{"compound": "CdBaS2", "space_group": "Pnma", "system": "(001) facet, slab thickness = 13.8 Å", "method": "r²SCAN", "remark": "doubtful: it includes the strain energy of another functional's geometry", "surface energy γ [J/m^2]": 0.57}
{"compound": "YNi4GaAl2", "space_group": "R-3m", "system": "(10-10) surface, 4.6 Å film", "method": "HSE", "remark": "doubtful: it includes the strain energy of another functional's geometry", "surface energy γ [J/m^2]": 1.67}